Q: What does PET-OMat-S (machine-learned potential) give for a neutral Se interstitial in Sr2Cu2ZrSe5 (space group C2/m) (30-atom cell, from the pure elements)?
A: The formation energy is 1.32 eV.

Task: estimate the PET-OMat-S (machine-learned potential) result for a neutral Ar interstitial in SrCu3O4 (space group P4/mmm) (32-atom cell, from the pure elements).
Answer: formation energy 2.50 eV

Q: What does optB88-vdW give for the neutral platinum vacancy in cubic Ba-Pt-In compound BaPt4In (space group #216) (24-atom cell, from the pure elements) (remark: doubtful: it includes the strain energy of another functional's geometry)?
A: The formation energy is 1.49 eV.

Q: What does r2SCAN meta-GGA give for the neutral germanium vacancy in trigonal lanthanum gallium germanide (LaGaGe) (space group #156) (24-atom cell, from the pure elements)?
A: The formation energy is 1.87 eV.

Q: What does optB86b-vdW give for a neutral Mo vacancy in TiMoGe4 (space group C2/m) (36-atom cell, from the pure elements) (remark: doubtful: it includes the strain energy of another functional's geometry)?
A: The formation energy is 2.66 eV.

Task: estimate the DFT (PBEsol) result for the neutral nitrogen vacancy in hexagonal hafnium zinc aluminum nitride (Hf4ZnAlN2) (space group #187) (32-atom cell, from the pure elements).
Answer: formation energy 4.69 eV

Q: What does BLYP give for the neutral sulfur vacancy (next to 2 Ag and 3 Cr) in monoclinic silver chromium tantalum sulfide (Ag2Cr3TaS8) (space group #10) (28-atom cell, from the pure elements) (remark: not the ground state; doubtful: it includes the strain energy of another functional's geometry)?
A: The formation energy is 1.25 eV.

Q: What does SevenNet-l3i5 (machine-learned potential) give for neutral antisite molybdenum on the cobalt sublattice in orthorhombic Mo-Co compound Mo4Co3 (space group #65) (28-atom cell, Co-rich)?
A: The formation energy is 0.58 eV.

Task: estimate the r2SCAN meta-GGA result for a neutral Si-on-Cr antisite (site 2 of 2) in Cr5MnSi2 (space group P-4m2) (32-atom cell, from the pure elements).
Answer: formation energy 0.64 eV

Q: What does DFT (PBEsol) give for the neutral tin vacancy in hexagonal Pd-Ag-Sn compound Pd5AgSn3 (space group #193) (36-atom cell, from the pure elements)?
A: The formation energy is 1.75 eV.

Task: estimate the HSE06 hybrid DFT result for the neutral fluorine vacancy in monoclinic Cl4F2OsRb2 (space group #12) (36-atom cell, from the pure elements) (remark: doubtful: it includes the strain energy of another functional's geometry).
Answer: formation energy 4.50 eV

Q: What does DFT (PBEsol) give for a neutral Cu vacancy (site 1 of 2) in Cu3VSe2Te2 (space group Cmm2) (32-atom cell, from the pure elements)?
A: The formation energy is 0.89 eV.

Q: What does PET-OMAD-S (machine-learned potential) give for a neutral Cu interstitial in Cu2Te (space group C2/m) (24-atom cell, Cu-rich) (remark: doubtful: it includes the strain energy of another functional's geometry)?
A: The formation energy is 0.48 eV.

Q: What does MACE-MPA-0 (machine-learned potential) give for the neutral selenium vacancy (site 2 of 3) in hexagonal ordered TaSe1.5Te0.5 (space group #187) (36-atom cell, from the pure elements) (remark: doubtful: it includes the strain energy of another functional's geometry)?
A: The formation energy is 2.29 eV.

Q: What does vdW-DF3-opt2 give for a neutral Nb vacancy (site 5 of 7) in TaNb15 (space group Cmmm) (32-atom cell, Nb-rich) (remark: doubtful: it includes the strain energy of another functional's geometry)?
A: The formation energy is 3.11 eV.

Task: estimate the HSE06 hybrid DFT result for a neutral indium self-interstitial in tetragonal Ca-Ag-In compound Ca2AgIn8 (space group #123) (44-atom cell, from the pure elements) (remark: doubtful: it includes the strain energy of another functional's geometry).
Answer: formation energy 0.14 eV

Task: estimate the rVV10 result for neutral antisite molybdenum on the tungsten sublattice (next to 3 Se and 3 Te) in hexagonal ordered W0.75Mo0.25SeTe (space group #187) (48-atom cell, from the pure elements).
Answer: formation energy -0.54 eV

Q: What does HSE06 hybrid DFT give for the neutral antimony vacancy in rhombohedral Al7P4Sb3 (space group #146) (42-atom cell, from the pure elements) (remark: doubtful: it includes the strain energy of another functional's geometry)?
A: The formation energy is 3.93 eV.

Q: What does HSE06+D3(BJ) give for neutral antisite vanadium on the tungsten sublattice (site 2 of 2) in trigonal ordered WVS3.5Se0.5 (space group #156) (36-atom cell, from the pure elements) (remark: doubtful: it includes the strain energy of another functional's geometry)?
A: The formation energy is 0.03 eV.

Q: What does DFT (PBEsol) give for a neutral O interstitial in BaSc2Se4O12 (space group P-1) (38-atom cell, from the pure elements)?
A: The formation energy is 0.03 eV.

Q: What does r2SCAN meta-GGA give for a neutral interstitial nitrogen atom in triclinic Mo-Ni-Al compound Mo2NiAl9 (space group #1) (36-atom cell, from the pure elements)?
A: The formation energy is -0.07 eV.

Task: estimate the MACE-MPA-0 (machine-learned potential) result for a neutral Mo vacancy (next to 4 S and 2 Se) in WMo3S3Se5 (space group Cm) (24-atom cell, from the pure elements) (remark: doubtful: it includes the strain energy of another functional's geometry).
Answer: formation energy 4.46 eV

Task: estimate the r2SCAN meta-GGA result for neutral antisite magnesium on the nickel sublattice in tetragonal magnesium rhodium nickel boride (Mg2Rh5NiB2) (space group #127) (40-atom cell, from the pure elements).
Answer: formation energy -1.13 eV

Task: estimate the HSE06 hybrid DFT result for a neutral O interstitial in FeAs2O (space group Pmc21) (32-atom cell, from the pure elements) (remark: doubtful: it includes the strain energy of another functional's geometry).
Answer: formation energy -1.71 eV